At the HSE06 on r2SCAN geometries level, the O atom (of those within 4 Å) whose 1s level changes most at an O vacancy (charge +2) in amorphous-phase InGaZnO4 (remark: such values missed their lab check; a learned potential made the glass; some sites include a lasting rearrangement of the glass) shows a mean magnitude of the ¹⁷O quadrupolar coupling constant C_Q over the 3 sites coordinated by 1 In and 2 Zn of 3.99 MHz.